crystal, system, theory, shortest bond from adsorbate Se to surface Ti [Å]
H2Se on the bare TiN(100) surface, "adsorbed without dissociation, 0.86/nm²", vdW-DF2, 2.95